Relaxed structures from a DFT study of an ordered monolayer of the alcohol C8H18O (R-OH → RO* + ½ H2, R = octyl) on bare Ta(110)

They can include metastable forms, forms that only their symmetry keeps from distorting, and reference structures, such as a clean host or a free molecule. Many lattices were held, and may come from another functional. Learned potentials proposed many of the starting structures, and made any amorphous part.

A slab (16 C, 34 H, 2 O and 20 Ta atoms), relaxed in rev-vdW-DF2 with the first 10 atoms held:
72
Lattice="-6.6556 2.6893 0 -0.9508 -5.3786 0 0 0 36" pbc="T T F"
Ta -2.852 -4.034 1
Ta -6.656 -1.345 1
Ta -3.803 -1.345 1
Ta -0.951 -1.345 1
Ta -4.754 1.345 1
Ta -4.754 -2.689 3.329
Ta -1.902 -2.689 3.329
Ta -5.705 0 3.329
Ta -2.852 0 3.329
Ta 0 0 3.329
Ta -2.854 -4.029 5.64
Ta -3.815 -1.347 5.635
Ta -0.946 -1.341 5.639
Ta -6.654 -1.343 5.677
Ta -4.761 1.343 5.679
Ta -1.005 -5.329 7.925
Ta -4.703 -2.722 7.936
Ta -1.949 -2.634 7.892
Ta -2.827 -0.052 7.871
Ta -5.709 -0.001 8.014
O -7.264 -0.911 9.334
O -4.143 0.913 9.34
C -3.808 0.712 10.738
C -0.702 -3.624 10.781
H -2.702 0.661 10.806
H -0.879 -1.485 10.916
H -4.21 -0.273 11.042
H -1.287 -4.525 11.056
H -2.408 -2.338 11.132
H -4.905 -2.591 11.157
H -6.332 -1.06 11.167
C -1.33 -2.381 11.385
H -5.45 1.878 11.465
C -5.302 -3.536 11.581
C -1.105 -2.373 12.898
C -4.932 -3.631 13.06
H -6.672 0.294 13.098
H -3.831 -3.656 13.168
H -1.346 -0.239 13.155
H -1.507 -3.305 13.344
H -5.141 -1.512 13.42
H -2.81 -1.171 13.495
H -4.35 0.793 13.485
C -1.71 -1.175 13.624
H -6.601 -2.445 13.757
C -5.499 -2.462 13.865
C -1.359 -1.172 15.112
H -0.257 -1.191 15.222
C -5.133 -2.486 15.347
H -2.518 -4.421 15.426
H -4.032 -2.504 15.454
H -1.718 -2.113 15.573
H -5.349 -0.357 15.657
H -5.495 -3.429 15.802
H -3.022 0.03 15.805
C -1.919 0.014 15.892
H -6.801 -1.287 16.031
C -5.698 -1.299 16.126
C -1.52 0 17.368
H -0.418 -0.019 17.443
C -5.31 -1.299 17.604
H -2.68 -3.239 17.719
H -4.209 -1.303 17.689
H -1.867 -0.943 17.829
H -5.559 0.841 17.926
H -5.65 -2.242 18.072
H -3.172 1.196 18.141
C -3.021 -4.193 18.154
H -6.984 -0.123 18.36
C -5.883 -0.112 18.374
H -2.698 -4.216 19.207
H -5.56 -0.115 19.427

A slab (16 C, 34 H, 2 O and 20 Ta atoms), relaxed in rev-vdW-DF2 with the first 10 atoms held:
72
Lattice="6.6556 5.3786 0 -3.8032 2.6893 0 0 0 36" pbc="T T F"
Ta -1.902 1.345 1
Ta 0.951 1.345 1
Ta 0 4.034 1
Ta 2.852 4.034 1
Ta 1.902 6.723 1
Ta 0 0 3.329
Ta -0.951 2.689 3.329
Ta 1.902 2.689 3.329
Ta 0.951 5.379 3.329
Ta 3.803 5.379 3.329
Ta 2.837 4.037 5.619
Ta 1.909 6.724 5.619
Ta -1.893 1.341 5.658
Ta 0.951 1.349 5.657
Ta -0.012 4.04 5.657
Ta 1.909 2.72 7.901
Ta 0.973 5.389 7.917
Ta 3.764 5.367 7.928
Ta 6.639 5.367 7.867
Ta -0.947 2.695 8.012
O -0.492 4.432 9.316
O 5.24 6.318 9.324
C -0.189 4.519 10.73
H 6.058 5.001 10.675
C 5.508 5.964 10.707
H 0.683 3.858 10.901
H 0.13 5.558 10.937
H 3.524 5.176 10.974
H -0.478 1.355 11.13
H -1.879 3.264 11.147
C 4.251 5.791 11.544
C -1.354 4.116 11.616
H 1.716 2.251 11.67
H 3.769 6.769 11.717
H 5.028 4.129 12.683
H -0.252 2.818 12.938
C 4.588 5.126 12.88
C -0.867 3.735 13.016
H 2.607 4.367 13.338
H -0.189 4.521 13.405
H 5.379 5.709 13.394
H -2.754 2.833 13.572
C 3.398 4.971 13.829
C -1.994 3.501 14.022
H 2.95 5.963 14.024
H 1.294 1.769 14.225
H 0.43 6.016 14.962
H -1.049 1.907 15.134
C 3.795 4.325 15.157
C -1.51 2.893 15.338
H 4.606 4.923 15.618
H 1.83 3.594 15.706
H -0.702 3.524 15.759
H 3.219 7.498 15.946
C 2.651 4.183 16.161
C -2.618 2.728 16.378
H 2.226 5.182 16.378
H 0.743 1.028 16.601
H -0.29 5.216 17.245
H 4.949 6.468 17.447
C 3.086 3.521 17.47
C -2.141 2.079 17.678
H 3.91 4.111 17.916
H -1.318 2.682 18.104
H 1.12 2.788 18.068
H 2.568 6.705 18.314
C 1.955 3.374 18.487
C 3.404 7.301 18.716
H 1.555 4.357 18.784
H 0.147 0.214 19.017
H 2.296 2.862 19.401
H 3.767 6.796 19.625

A slab (16 C, 34 H, 2 O and 20 Ta atoms), relaxed in rev-vdW-DF2 with the first 10 atoms held:
72
Lattice="-6.6556 2.6893 0 -0.9508 -5.3786 0 0 0 36" pbc="T T F"
Ta -2.852 -4.034 1
Ta -6.656 -1.345 1
Ta -3.803 -1.345 1
Ta -0.951 -1.345 1
Ta -4.754 1.345 1
Ta -4.754 -2.689 3.329
Ta -1.902 -2.689 3.329
Ta -5.705 0 3.329
Ta -2.852 0 3.329
Ta 0 0 3.329
Ta -3.805 -1.351 5.642
Ta -6.659 -1.336 5.638
Ta -0.952 -1.343 5.642
Ta -2.848 -4.033 5.679
Ta -4.754 1.346 5.677
Ta -0.945 -5.347 7.892
Ta -1.902 -2.66 7.931
Ta -5.718 -0.029 7.923
Ta -2.799 -0.048 7.936
Ta -4.781 -2.654 7.967
O -3.317 -3.605 9.345
O -5.341 1.621 9.307
H -3.082 -1.977 10.57
C -3.232 -3.063 10.704
C -5.646 1.518 10.726
H -5.586 -0.622 10.821
H -6.751 1.537 10.815
H -1.299 -3.992 10.917
H -4.018 0.145 11.057
H -4.213 -3.204 11.184
H -6.195 -2.958 11.222
C -5.088 0.234 11.322
C -2.122 -3.645 11.572
H -1.803 -0.301 12.019
H -1.703 -2.803 12.158
C -1.627 0.653 12.554
C -5.27 0.144 12.838
H -5.226 -2.015 12.983
H -2.603 0.955 12.978
H -6.343 0.23 13.092
H -3.645 -1.253 13.168
H -7.284 -2.591 13.338
H -4.775 1.009 13.324
C -4.712 -1.148 13.44
C -1.609 -4.939 13.715
H -1.424 -3.962 14.204
H -1.37 -1.525 14.274
C -1.184 -0.545 14.757
C -4.859 -1.218 14.96
H -4.764 -3.374 15.135
H -2.17 -0.193 15.115
H -5.928 -1.135 15.231
H -3.204 -2.569 15.319
H -4.366 -0.334 15.412
C -4.275 -2.487 15.583
H -5.925 1.602 15.606
C -0.26 -0.742 15.955
H -1.039 -5.143 16.448
H -0.973 -2.707 16.476
C -0.813 -1.733 16.977
C -4.434 -2.539 17.103
H -1.812 -1.391 17.301
H -3.322 0.675 17.301
H -5.506 -2.478 17.359
H -2.739 -3.842 17.546
H -3.969 -1.64 17.549
C -3.824 -3.792 17.729
H -5.582 0.383 17.912
C -6.576 0.762 18.199
H -6.428 1.713 18.738
H -3.984 -3.822 18.818
H -7.015 0.042 18.909

A slab (8 C, 17 H, 1 O and 12 Ta atoms), relaxed in rev-vdW-DF2 with the first 6 atoms held:
38
Lattice="4.754 2.6893 0 -3.8032 2.6893 0 0 0 36" pbc="T T F"
Ta -1.902 1.345 1
Ta 0.951 1.345 1
Ta 0 4.034 1
Ta 0 0 3.329
Ta -0.951 2.689 3.329
Ta 1.902 2.689 3.329
Ta 0.937 1.364 5.642
Ta 2.83 4.039 5.64
Ta -0.02 4.048 5.675
Ta -0.018 0.047 7.934
Ta -1.002 2.68 7.945
Ta 1.868 2.71 7.905
O -0.483 4.389 9.275
C -0.376 4.408 10.73
H -1.603 2.663 10.869
H 3.449 2.78 11.042
H 0.602 3.951 10.978
H 1.334 1.474 11.208
C -1.509 3.641 11.385
C -1.272 3.411 12.877
H 2.275 4.309 12.933
H -0.294 2.906 13.017
H 0.459 0.392 13.427
H 2.611 1.689 13.412
C -2.371 2.558 13.515
C -2.103 2.212 14.979
H 1.427 3.116 15.014
H -1.131 1.684 15.055
H 0.587 4.574 15.549
H -1.983 3.145 15.563
C 1.557 4.041 15.611
H 0.588 1.873 17.115
H 2.802 3.125 17.123
C 1.837 3.664 17.067
C 0.73 2.808 17.683
H -0.234 3.343 17.68
H 1.971 4.586 17.663
H 0.959 2.535 18.725

A slab (8 C, 17 H, 1 O and 12 Ta atoms), relaxed in rev-vdW-DF2 with the first 6 atoms held:
38
Lattice="4.754 2.6893 0 -3.8032 2.6893 0 0 0 36" pbc="T T F"
Ta -1.902 1.345 1
Ta 0.951 1.345 1
Ta 0 4.034 1
Ta 0 0 3.329
Ta -0.951 2.689 3.329
Ta 1.902 2.689 3.329
Ta 0.926 1.353 5.639
Ta -0.018 4.053 5.64
Ta -1.924 1.361 5.676
Ta 1.844 2.691 7.933
Ta 4.715 2.712 7.896
Ta -0.965 2.741 7.951
O 2.347 4.374 9.276
C 2.23 4.298 10.729
H 0.664 0.97 10.818
H 1.256 3.816 10.939
H 3.037 3.631 11.087
H -1.44 3.409 11.216
C -2.453 2.982 11.367
C -2.823 2.958 12.849
H 0.356 2.339 12.889
H 0.917 5.216 12.966
H 2.031 2.084 13.395
H -2.142 2.285 13.406
C 1.009 1.663 13.478
C 0.565 1.678 14.94
H -0.455 1.252 15.016
H -0.068 3.749 14.972
H 1.216 1.003 15.529
H 1.6 3.497 15.497
C 0.579 3.072 15.567
C 0.122 3.091 17.026
H 3.315 2.497 17.082
H -0.904 2.679 17.091
H 0.76 2.407 17.616
C 0.157 4.489 17.642
H 1.18 4.902 17.625
H -0.184 4.483 18.689

A slab (8 C, 17 H, 1 O and 12 Ta atoms), relaxed in rev-vdW-DF2 with the first 6 atoms held:
38
Lattice="4.754 2.6893 0 -3.8032 2.6893 0 0 0 36" pbc="T T F"
Ta -1.902 1.345 1
Ta 0.951 1.345 1
Ta 0 4.034 1
Ta 0 0 3.329
Ta -0.951 2.689 3.329
Ta 1.902 2.689 3.329
Ta -1.875 1.34 5.636
Ta 0.017 4.015 5.645
Ta 0.973 1.327 5.674
Ta -0.917 2.666 7.898
Ta 1.959 2.699 7.926
Ta 0.973 5.322 7.949
O 1.445 1.028 9.267
C 1.54 1.156 10.718
H -0.591 1.07 10.86
H 1.695 2.231 10.933
H -1.357 3.3 11.044
H 1.161 4.923 11.24
C 0.283 0.641 11.391
C 0.211 0.998 12.875
H 2.806 3.586 12.935
H 0.287 2.098 12.991
H 3.609 2.097 13.449
H -2.724 3.264 13.417
C 3.666 3.202 13.521
C -1.243 0.941 14.98
H -1.188 2.046 15.043
H 1.349 3.508 15.009
H -0.385 0.564 15.569
H 2.161 2.045 15.573
C 2.206 3.151 15.616
H -2.702 2.026 17.1
H -0.156 3.457 17.107
C 2.022 3.61 17.063
H 0.685 2.003 17.685
C 0.718 3.106 17.681
H 2.88 3.264 17.667
H 0.598 3.448 18.72

A slab (16 C, 34 H, 2 O and 28 Ta atoms), relaxed in rev-vdW-DF2 with the first 14 atoms held:
80
Lattice="0 8.0679 0 -6.6556 2.6893 0 0 0 36" pbc="T T F"
Ta -1.902 1.345 1
Ta -5.705 4.034 1
Ta -2.852 4.034 1
Ta 0 4.034 1
Ta -3.803 6.723 1
Ta -0.951 6.723 1
Ta -4.754 9.412 1
Ta 0 0 3.329
Ta -3.803 2.689 3.329
Ta -0.951 2.689 3.329
Ta -4.754 5.379 3.329
Ta -1.902 5.379 3.329
Ta -5.705 8.068 3.329
Ta -2.852 8.068 3.329
Ta -1.897 1.341 5.639
Ta -5.697 4.038 5.648
Ta -2.857 4.03 5.649
Ta -0.007 4.046 5.664
Ta -3.805 6.711 5.651
Ta -0.956 6.718 5.661
Ta -4.756 9.415 5.663
Ta -0.032 0.041 7.866
Ta -0.944 2.711 7.931
Ta -4.725 5.333 7.945
Ta -1.967 5.378 7.911
Ta -2.813 8.034 7.88
Ta -3.788 2.684 7.972
Ta -5.706 8.106 7.991
O -6.165 6.354 9.317
O -4.143 9.019 9.34
H -1.652 4.609 10.442
C -6.449 6.305 10.749
H -2.626 8.57 10.671
C -3.698 8.85 10.726
H -0.3 5.704 10.809
H -0.224 2.618 10.96
H -3.48 2.904 10.985
C -0.753 4.736 11.095
H -5.952 2.531 11.166
H -4.253 7.998 11.152
H -5.486 6.385 11.286
C -3.872 2.038 11.559
C -5.298 2.306 12.034
H -3.108 5.726 12.055
H -3.214 1.926 12.444
H -1.803 6.869 12.378
C -1.226 4.795 12.545
H -5.696 9.454 12.505
H -5.028 4.386 12.575
C -2.25 5.918 12.73
H -1.675 3.827 12.838
H -0.817 1.228 12.878
C -5.364 3.444 13.05
H -0.366 4.959 13.223
H -4.606 7.073 13.645
C -0.092 0.948 13.669
H -4.638 3.238 13.862
H -3.261 8.18 13.945
H -0.443 8.049 14.077
C -2.746 6.093 14.164
C -3.736 7.249 14.31
H -6.413 5.653 14.385
H -3.216 5.154 14.515
H -2.216 2.462 14.653
C -0.11 1.994 14.784
H -1.883 6.271 14.835
H -6.032 8.575 15.203
C -1.481 2.18 15.433
H -6.034 4.391 15.563
H -4.635 9.604 15.589
C -4.232 7.465 15.74
H -1.824 1.211 15.838
C -5.158 8.674 15.869
H -4.752 6.554 16.088
H -1.159 4.212 16.157
H -3.361 7.591 16.41
C -1.483 3.232 16.541
H -5.533 8.795 16.897
H -2.486 3.359 16.979
H -0.797 2.949 17.356

A slab (16 C, 34 H, 2 O and 28 Ta atoms), relaxed in rev-vdW-DF2 with the first 14 atoms held:
80
Lattice="-9.5081 2.6893 0 -0.9508 -5.3786 0 0 0 36" pbc="T T F"
Ta -2.852 -4.034 1
Ta -9.508 -1.345 1
Ta -6.656 -1.345 1
Ta -3.803 -1.345 1
Ta -0.951 -1.345 1
Ta -7.606 1.345 1
Ta -4.754 1.345 1
Ta -7.606 -2.689 3.329
Ta -4.754 -2.689 3.329
Ta -1.902 -2.689 3.329
Ta -8.557 0 3.329
Ta -5.705 0 3.329
Ta -2.852 0 3.329
Ta 0 0 3.329
Ta -9.503 -1.352 5.637
Ta -0.966 -1.363 5.632
Ta -6.639 -1.324 5.634
Ta -7.61 1.35 5.638
Ta -5.695 -4.026 5.698
Ta -2.868 -4.044 5.69
Ta -3.805 -1.343 5.664
Ta -8.553 -0.007 7.845
Ta -1.903 -2.72 7.931
Ta -7.641 -2.631 7.864
Ta -9.464 2.623 7.864
Ta -4.78 -2.579 7.991
Ta -2.835 -0.11 7.994
Ta -5.716 0.027 7.966
O -2.305 -4.409 9.288
O -6.243 -3.642 9.319
H -9.49 1.839 10.411
C -1.94 -4.366 10.712
C -6.702 -3.394 10.691
H -7.026 -2.333 10.712
H -1.085 -3.67 10.789
H -6.637 1.343 10.846
C -0.597 -0.367 11.205
H -3.914 -0.231 11.21
H -2.798 -3.943 11.26
H -1.496 -1.004 11.302
H -4.723 -3.103 11.473
C -5.648 -3.645 11.75
C -4.417 0.262 12.066
H -8.414 0.39 12.05
H -5.384 -0.268 12.185
H -9.311 -2.46 12.327
C -9.28 2.322 12.49
H -6.02 -3.151 12.67
C -8.904 0.898 12.906
H -2.804 -1.877 12.951
H -9.829 0.322 13.104
H -2.623 0.622 13.231
H -1.268 -5.249 13.315
C -3.593 0.102 13.345
H -7.18 -1.131 13.699
C -3.345 -1.348 13.76
H -4.316 -1.868 13.865
H -7.053 1.379 13.92
C -7.992 0.828 14.129
H -4.113 0.626 14.171
C -7.659 -0.604 14.549
H -1.765 -3.439 14.641
H -8.598 -1.154 14.755
H -1.597 -0.938 14.976
H -8.469 1.358 14.977
C -2.56 -1.478 15.068
H -5.955 -2.684 15.375
C -2.288 -2.927 15.472
H -3.25 -3.458 15.596
H -5.803 -0.151 15.564
C -6.747 -0.689 15.774
H -3.116 -0.969 15.88
C -6.441 -2.126 16.194
H -7.365 -2.667 16.457
H -0.486 -2.549 16.642
H -7.221 -0.151 16.616
C -1.461 -3.054 16.75
H -1.267 -4.108 17.004
H -5.77 -2.162 17.066
H -1.98 -2.593 17.606

A slab (16 C, 34 H, 2 O and 28 Ta atoms), relaxed in rev-vdW-DF2 with the first 14 atoms held:
80
Lattice="8.5572 8.0679 0 -3.8032 2.6893 0 0 0 36" pbc="T T F"
Ta -1.902 1.345 1
Ta 0.951 1.345 1
Ta 0 4.034 1
Ta 2.852 4.034 1
Ta 1.902 6.723 1
Ta 4.754 6.723 1
Ta 3.803 9.412 1
Ta 0 0 3.329
Ta -0.951 2.689 3.329
Ta 1.902 2.689 3.329
Ta 0.951 5.379 3.329
Ta 3.803 5.379 3.329
Ta 2.852 8.068 3.329
Ta 5.705 8.068 3.329
Ta -1.908 1.349 5.639
Ta 0.953 1.344 5.618
Ta -0.004 4.042 5.643
Ta 1.886 6.73 5.643
Ta 4.738 6.726 5.646
Ta 2.847 4.045 5.683
Ta 3.794 9.415 5.672
Ta 0.023 0.037 7.934
Ta -0.978 2.709 7.865
Ta 1.88 2.665 7.928
Ta 0.938 5.404 7.9
Ta 2.824 8.06 7.94
Ta 5.673 8.074 7.882
Ta 3.797 5.402 7.986
O 7.111 7.099 9.243
O 2.303 4.36 9.299
C 2.07 4.128 10.731
C 6.956 6.956 10.691
H 1.093 3.614 10.782
H 5.286 9.877 10.773
H 2.889 8.586 10.862
H 1.623 6.22 10.972
H 6.085 7.571 10.983
H -0.47 1.434 11.102
H 2.854 3.425 11.068
H 4.068 6.168 11.352
C 4.413 10.048 11.44
C 2.053 5.395 11.578
C -0.339 0.731 11.95
H -2.029 3.88 11.998
C 3.405 5.808 12.165
H 4.545 9.368 12.299
H 1.344 5.218 12.41
H -1.216 0.874 12.612
H 3.9 4.915 12.595
C 0.94 1.065 12.718
H 2.817 7.789 12.828
H 0.461 3.163 13.004
H 5.34 7.517 13.172
C 3.272 6.875 13.255
H -2.583 2.892 13.355
C 0.809 2.301 13.606
H 2.885 2.92 13.594
C 4.591 7.234 13.938
H 2.555 6.522 14.022
C 2.101 2.664 14.336
H 0.01 2.121 14.353
H 5.004 6.339 14.441
H 4.031 9.262 14.446
H 1.524 4.697 14.787
H 6.534 8.949 14.824
H -1.325 4.464 14.877
C 4.457 8.373 14.95
C 1.937 3.822 15.321
H 4.019 4.469 15.278
C 5.781 8.758 15.613
H 3.722 8.09 15.729
H -3.233 2.799 15.943
C 3.242 4.208 16.017
H 1.178 3.547 16.077
H 6.164 7.9 16.193
C 5.667 9.987 16.514
H -0.173 6.062 16.622
H 3.109 5.074 16.684
H -1.923 2.174 16.976
H 4.942 9.819 17.328
